Simulation summary

1. ordered Ba$_{0.5}$Sr$_{0.5}$CuSF in P4mm, #99, (100)-oriented surface, BaCuSF termination above SrCuSF, from the bulk band edges: HSE06 conduction band minimum below the vacuum level 0.63 eV
2. rhombohedral K2Sn2O3 in R-3m, (01-15) surface, ending in half a plane of KO over Sn, from the bulk band edges: HSE06 conduction band minimum below the vacuum level 1.77 eV
3. MgCo$_{2}$P$_{2}$O$_{8}$ in P2$_{1}$/c, #14, (011)-oriented surface, O termination above Co, O, P and O, from the bulk band edges: r²SCAN+U conduction band minimum below the vacuum level 3.58 eV
4. antifluorite PtK$_{2}$Cl$_{6}$, (111)-oriented surface, KCl$_{3}$ termination above Pt, from the bulk band edges: r²SCAN+rVV10 conduction band minimum below the vacuum level 5.02 eV
5. CuSrAs in P6$_{3}$/mmc, #194, (10$\bar{1}$2)-oriented surface, CuAs termination above 2 Sr, from the bulk band edges: r2SCAN conduction band minimum below the vacuum level 2.80 eV
6. BiRbCs$_{2}$F$_{6}$ in Fm$\bar{3}$m, #225, (100)-oriented surface, F termination above 2 Cs, from the bulk band edges: HSE06 conduction band minimum below the vacuum level 0.23 eV
7. X2-Y$_{2}$SiO$_{5}$ in C2/c, #15, (001)-oriented surface, Y termination above O and O, from the bulk band edges: HSE06 conduction band minimum below the vacuum level 0.07 eV
8. C$_{10}$H$_{8}$CdCl$_{2}$N$_{2}$ in Pban, #50, (021)-oriented surface, a half layer of H termination above 2 C, from the bulk band edges: r²SCAN+rVV10 conduction band minimum below the vacuum level 3.69 eV